Simulation summary

W3Ag [P2/m], neutral W vacancy (site 2 of 2), 24-atom cell, Ag-rich
functional: DFT (PBEsol)
remark: doubtful: it includes the strain energy of another functional's geometry
ΔE_f: 3.2 eV

ordered ZrSe₀.₅Te₁.₅ [P3m1, No. 156], neutral Cuᵢ, 24-atom cell, from the pure elements
functional: PBE+D3(BJ)
ΔE_f: 0.3 eV

CdNiTiTe₄, neutral Cd_Te (next to 3 Ni and 3 Ti) in a sheet, 28-atom cell, from the pure elements
functional: DFT (PBE)
ΔE_f: 1.0 eV

ordered Cr₂S₁.₅Se₁.₅ [R3, No. 146], neutral V_Cr (site 3 of 4), 30-atom cell, from the pure elements
functional: PET-OMat-S (machine-learned potential)
ΔE_f: 2.3 eV

ZrTiSe₂Te₂, neutral V_Se (next to 1 Ti and 2 Zr) in a sheet, 36-atom cell, from the pure elements
functional: DFT (PBE)
ΔE_f: 2.7 eV

LaIn₂N₃ [P-3m1, No. 164], neutral In_La, 24-atom cell, from the pure elements
functional: PET-OMat-S (machine-learned potential)
ΔE_f: 3.2 eV

HfVO4 [Cmmm], neutral N interstitial, 24-atom cell, from the pure elements
functional: DFT (PBEsol)
ΔE_f: 2.8 eV

ZnSe [I-4m2], neutral H interstitial, under +1.2% of biaxial strain in the (001) plane, 32-atom cell, Se-rich
functional: WC
remark: doubtful: it includes the strain energy of another functional's geometry
ΔE_f: 2.0 eV